tetragonal cesium gold bromide (Cs5AuBr4) (space group I4/mmm) | AM05 (remark: doubtful: it includes the strain energy of another functional's geometry) | ΔEf -1.68 eV/atom
tetragonal intermetallic V2MoAl (space group P4_2/mmc), Ta(Mo), site fraction 1/8 | r²SCAN | lattice parameter a 4.795 Å | lattice parameter c 4.977 Å | avg. dopant–NN distance (14 neighbors) 2.825 Å | lattice volume change on a per-atom basis 0.807 %
WPd4 (space group I4/m), (001) surface, 5.7 Å film | HSE06 (remark: doubtful: it includes the strain energy of another functional's geometry) | surface energy per unit area 2.07 J m⁻²
monoclinic intermetallic CoCu5Al4 (space group C2/m) | PBEsol+DMFT | largest screened d-shell local moment in the paramagnetic phase 0.723 μ_B | maximum instantaneous local moment of a d shell 1.521 μ_B | quasiparticle mass enhancement 1/Z 1.655
orthorhombic barium palladium sulfide (BaPdS2) (space group Cmcm) | evGW0@PBEsol | calculated band gap 0.98 eV
Hf2ZrTaSe8 (space group Pm), sheet, 1 layer | HSE06+D3(BJ) (remark: doubtful: it includes the strain energy of another functional's geometry) | ΔEf -1.18 eV/atom
Hf2PtS3Se3, P(Se) (site 1 of 3) in a sheet, site fraction 1/9 | HSE06 (remark: doubtful) | work function Φ 6.17 eV
CaMgF4 (space group P4/mmm) | rSCAN (remark: doubtful: it includes the strain energy of another functional's geometry) | energy of mixing ΔE_mix (reference states: CaF2 and MgF2, both in space group Fm-3m) 47.23 meV per atom
hexagonal intermetallic Au2SnBi (space group P-6m2) | HSE06 | density of states N(E) averaged over approximately EF ± 0.4 eV 0.369 states/eV per atom
rhombohedral platinum bismuth selenide (PtBi2Se) (space group R-3m), Cl(Se), site fraction 1/7 | r²SCAN (remark: doubtful) | substitutional energy -0.93 eV
cubic intermetallic ZrNiCuAl (space group F-43m) | HISS | density of states N(E) averaged over approximately EF ± 0.4 eV 0.299 states/eV per atom
Al2B2P3As (space group P3m1), (11-20) surface, 5.3 Å film | PBEsol+D3 | CBM depth below vacuum 4.68 eV
monoclinic platinum silver oxide (PtAgO2) (space group P2/m) | MACE-MPA-0 (machine-learned potential) | bulk modulus B 92 GPa
trigonal HgAsP (space group P3m1), (11-20) face, film thickness 5.2 Å | PET-MAD-S 1.6 (machine-learned potential) | surface energy per unit area 0.35 J m⁻²
hexagonal intermetallic WNi2 (space group P6/mmm), V(W) (q = 0), supercell of 36 atoms | HISS | density of states N(E) averaged over approximately EF ± 0.4 eV 0.588 states/eV per atom
211 MAX phase Nb2AlC, Ni(Al), site fraction 1/8 | PBEsol (remark: doubtful) | substitutional energy 1.50 eV